Simulation summary

Task: estimate the ωB97M-V without VV10//ωB97X-D3(BJ) result for gaseous ZnEt(SH) (name: ethyl(sulfanyl)zinc) (remark: not checked against measurements).
Answer: average static electronic dipole polarizability 11.1 Å³

Q: What does ωB97M-V without VV10//ωB97X-D3(BJ) give for gaseous ScCl3(OMe2) (name: trichloro(dimethyl ether)scandium) (remark: not checked against measurements)?
A: The average static electronic dipole polarizability is 15.8 Å³.

Task: estimate the ωB97M-V without VV10//ωB97X-D3(BJ) result for gaseous OsF5 (name: osmium pentafluoride) (remark: not checked against measurements).
Answer: average static electronic dipole polarizability 6.64 Å³

Q: What does ωB97M-V without VV10//ωB97X-D3(BJ) give for gaseous SiF4(thf) (name: tetrafluoro(tetrahydrofuran)silicon) (remark: not checked against measurements)?
A: The average static electronic dipole polarizability is 11.0 Å³.

Task: estimate the ωB97M-V without VV10//ωB97X-D3(BJ) result for gaseous BBr2(SH) (name: dibromo(sulfanyl)borane) (remark: not checked against measurements).
Answer: average static electronic dipole polarizability 11.6 Å³

Task: estimate the ωB97M-V without VV10//ωB97X-D3(BJ) result for gaseous MoMe(CO) (name: carbonyl(methyl)molybdenum) (remark: not checked against measurements).
Answer: average static electronic dipole polarizability 12.7 Å³

Q: What does ωB97M-V without VV10//ωB97X-D3(BJ) give for gaseous MoO2Br (name: bromodioxomolybdenum) (remark: not checked against measurements)?
A: The average static electronic dipole polarizability is 9.72 Å³.

Q: What does ωB97M-V without VV10//ωB97X-D3(BJ) give for gaseous GeMeI3 (name: triiodo(methyl)germane) (remark: not checked against measurements)?
A: The average static electronic dipole polarizability is 22.4 Å³.

Task: estimate the ωB97M-V without VV10//ωB97X-D3(BJ) result for gaseous ScH(OMe)2 (name: hydridodimethoxoscandium) (remark: not checked against measurements).
Answer: average static electronic dipole polarizability 11.2 Å³

Q: What does ωB97M-V without VV10//ωB97X-D3(BJ) give for gaseous TeBr(NH2) (name: amidobromotellurium) (remark: not checked against measurements)?
A: The average static electronic dipole polarizability is 10.9 Å³.

Q: What does ωB97M-V without VV10//ωB97X-D3(BJ) give for gaseous Sn(acac) (name: (acetylacetonato)tin) (remark: not checked against measurements)?
A: The average static electronic dipole polarizability is 18.4 Å³.

Q: What does ωB97M-V without VV10//ωB97X-D3(BJ) give for gaseous IrFCl (name: chlorofluoroiridium) (remark: not checked against measurements)?
A: The average static electronic dipole polarizability is 7.59 Å³.

Task: estimate the ωB97M-V without VV10//ωB97X-D3(BJ) result for gaseous GeFBr2 (name: dibromofluorogermyl radical) (remark: not checked against measurements).
Answer: average static electronic dipole polarizability 11.5 Å³

Task: estimate the ωB97M-V without VV10//ωB97X-D3(BJ) result for gaseous HfCl3(NC4H8) (name: trichloro(pyrrolidino)hafnium) (remark: not checked against measurements).
Answer: average static electronic dipole polarizability 20.1 Å³

Task: estimate the ωB97M-V without VV10//ωB97X-D3(BJ) result for gaseous SnH(CF3) (name: hydrido(trifluoromethyl)tin) (remark: not checked against measurements).
Answer: average static electronic dipole polarizability 8.92 Å³

Q: What does ωB97M-V without VV10//ωB97X-D3(BJ) give for gaseous MoBr5 (name: molybdenum pentabromide) (remark: not checked against measurements)?
A: The average static electronic dipole polarizability is 24.0 Å³.

Task: estimate the ωB97M-V without VV10//ωB97X-D3(BJ) result for gaseous Ga(acac)2 (name: bis(acetylacetonato)gallium) (remark: not checked against measurements).
Answer: average static electronic dipole polarizability 25.1 Å³

Task: estimate the ωB97M-V without VV10//ωB97X-D3(BJ) result for gaseous RhBr2 (name: rhodium dibromide) (remark: not checked against measurements).
Answer: average static electronic dipole polarizability 13.1 Å³

Task: estimate the ωB97M-V without VV10//ωB97X-D3(BJ) result for gaseous Al(SH) (name: (sulfanyl)aluminium) (remark: not checked against measurements).
Answer: average static electronic dipole polarizability 9.55 Å³

Task: estimate the ωB97M-V without VV10//ωB97X-D3(BJ) result for gaseous GaMe2(NEtMe) (name: (ethylmethylamido)dimethylgallium) (remark: not checked against measurements).
Answer: average static electronic dipole polarizability 15.3 Å³

Task: estimate the ωB97M-V without VV10//ωB97X-D3(BJ) result for gaseous Ta(OEt)3 (name: triethoxotantalum) (remark: not checked against measurements).
Answer: average static electronic dipole polarizability 22.5 Å³

Q: What does ωB97M-V without VV10//ωB97X-D3(BJ) give for gaseous SeCl(NH2) (name: amidochloroselenium) (remark: not checked against measurements)?
A: The average static electronic dipole polarizability is 8.04 Å³.

Q: What does ωB97M-V without VV10//ωB97X-D3(BJ) give for gaseous Ru(allyl)(CO)2 (name: (allyl)dicarbonylruthenium) (remark: not checked against measurements)?
A: The average static electronic dipole polarizability is 15.3 Å³.

Q: What does ωB97M-V without VV10//ωB97X-D3(BJ) give for gaseous XeF2 (name: xenon difluoride) (remark: not checked against measurements)?
A: The average static electronic dipole polarizability is 5.26 Å³.

Task: estimate the ωB97M-V without VV10//ωB97X-D3(BJ) result for gaseous ScF (name: scandium monofluoride) (remark: not checked against measurements; spin-contaminated).
Answer: average static electronic dipole polarizability 13.6 Å³

Task: estimate the ωB97M-V without VV10//ωB97X-D3(BJ) result for gaseous GeF3I (name: trifluoroiodogermane) (remark: not checked against measurements).
Answer: average static electronic dipole polarizability 8.99 Å³

Q: What does ωB97M-V without VV10//ωB97X-D3(BJ) give for gaseous Rh(C5Me5)(CO) (name: carbonyl(pentamethylcyclopentadienyl)rhodium) (remark: not checked against measurements; a ground state's spin is unsure)?
A: The average static electronic dipole polarizability is 24.8 Å³.

Q: What does ωB97M-V without VV10//ωB97X-D3(BJ) give for gaseous InMe(OAc) (name: (acetato)(methyl)indium) (remark: not checked against measurements)?
A: The average static electronic dipole polarizability is 13.0 Å³.

Q: What does ωB97M-V without VV10//ωB97X-D3(BJ) give for gaseous SnMe2(NH2) (name: amidodimethyltin) (remark: not checked against measurements)?
A: The average static electronic dipole polarizability is 12.5 Å³.

Q: What does ωB97M-V without VV10//ωB97X-D3(BJ) give for gaseous ZrCl4(C2H4) (name: tetrachloro(ethylene)zirconium) (remark: not checked against measurements)?
A: The average static electronic dipole polarizability is 18.2 Å³.

Task: estimate the ωB97M-V without VV10//ωB97X-D3(BJ) result for gaseous LaH(NHMe)2 (name: hydridobis(methylamido)lanthanum) (remark: not checked against measurements).
Answer: average static electronic dipole polarizability 14.8 Å³

Q: What does ωB97M-V without VV10//ωB97X-D3(BJ) give for gaseous Al(OEt)2 (name: diethoxoaluminium) (remark: not checked against measurements)?
A: The average static electronic dipole polarizability is 13.9 Å³.